Simulation summary

With DFT (PBEsol), we obtain for orthorhombic scandium cobalt silicide ScCoSi in No. 69 an average volume per atom of 14.2 Å³ per atom. With DFT (PBE), we obtain for the (001) surface of FeSi-type RuSi in P213 (7.1 Å film) a nearest-neighbor distance averaged over all atoms of 2.433 angstrom, a separation of the film's two opposite outermost atomic planes of 5.495 angstrom and a minimum distance between any two atoms of 2.424 angstrom.